Computed values

C2H5 adlayer/Al-terminated D0₂₃-ZrAl3(110), in-plane cell area 1.47 nm² by rev-vdW-DF2 => work function (0.7 per nm²) 4.26 eV, mean Bader charge per adsorbate (0.7 per nm²) -0.71 e, work function (2.0 per nm²) 4.32 eV, mean Bader charge per adsorbate (2.0 per nm²) -0.70 e, work function (4.1 per nm²) 4.44 eV, mean Bader charge per adsorbate (4.1 per nm²) -0.69 e
titanium disilicide (Cmcm), suspended 1.47 nm diameter [100]-oriented nanowire, 42 atoms per unit cell, composition Ti14Si28 by PBEsol on rescaled r2SCAN geometries (remark: this method missed its lab check on elements' work functions) => work function 4.30 eV